* bare (110)-oriented tantalum surface, surface Ta atom (bonded to 10 Ta, and to 2 Cl of the adsorbate; 0.1 Å above the adsorbate-free surface's top heavy atom; one of 2 alike) beside reacted TaCl5 (split into Cl3Ta (on Ta) and 2 × Cl (on Ta)), coverage 0.81 per nm²: r2SCAN+rVV10 (remark: other products may be lower) shortest Ta–Ta bond length 2.81 Å, maximum bond distance r_max(Ta–Ta) 3.37 Å, distance from surface Ta to the bonded Cl atom of the adsorbate 2.82 Å